Computed values

Experimentally, AgGaO2 (β, Pna21) has a band gap of 2.1 eV. LDA (VWN) gives α-AgGaO2 [R-3m] a theoretical smallest direct gap of 1.771 eV.
MACE-MPA-0 (machine-learned potential) predicts that Ga5P2As2Sb [I-4m2] has a volume of 24 Å³ per atom.